DFT results

| Compound | Symmetry | Functional | Heat of formation [eV/atom] |
|---|---|---|---|
| monoclinic Cd2 Cs2 Mg1 Te4 | #12 | r2SCAN+rVV10 | -1.0 |
| rhombohedral Ir1 Na3 O8 Sc3 | #166 | r2SCAN meta-GGA | -2.6 |
| orthorhombic B4 Ca1 Co1 | #55 | r2SCAN meta-GGA | -0.4 |
| monoclinic Br1 Cl4 In1 | #15 | r2SCAN+rVV10 | -1.0 |